DFT results

| Crystal | Case | Functional | Remark | Single stable charge state over the full range of EF in the Ge gap [e] |
|---|---|---|---|---|
| an O vacancy near the interface of GeO2 on Ge(001) | 4.1 Å into the amorphous GeO2 from interface 1, at a site bonded to 2 Ge | TASK | one site in one model; shallow levels aren't counted | 0.00 |
| V_O near the Al2O3/Ge(001) interface | Ge(001)/a-Al2O3, lower interface (#2), 6.0 Å into the Al2O3, bonded to 3 Al | r2SCAN meta-GGA | one site in one model; shallow levels aren't counted; includes a wider rearrangement of the stack; a lower structure may be missing | 2 |